DFT results

According to r2SCAN, normal spinel MgIn2O4 has a ΔH_f of -2.13 eV atom⁻¹.
According to r2SCAN+rVV10, NaAlTe2 (space group I-42d, tetragonal) has a ΔH_f of -0.80 eV atom⁻¹.
At the r2SCAN+rVV10 level, ZrTiTe4 (space group P2/m, monoclinic) shows a ΔH_f of -0.93 eV atom⁻¹.
According to r2SCAN, RbAlSi (space group P4/nmm, tetragonal) has a ΔH_f of -0.12 eV atom⁻¹.